(100)-oriented LiF surface, ligand transfer F* + AlCl3 → Cl* + AlFCl2, which hands Cl to a top Li atom (originally bonded to 5 F), 1.18 nm^2 surface supercell
functional: r²SCAN+rVV10
remark: not checked against measurements
adsorption energy before reaction (negative if bound): -1.88 eV
reaction energy (from the separated reactants to the separated products): 0.06 eV
reaction energy (from the separated reactants to the adsorbed products, before desorption): -1.78 eV
desorption energy of the gaseous product: 1.84 eV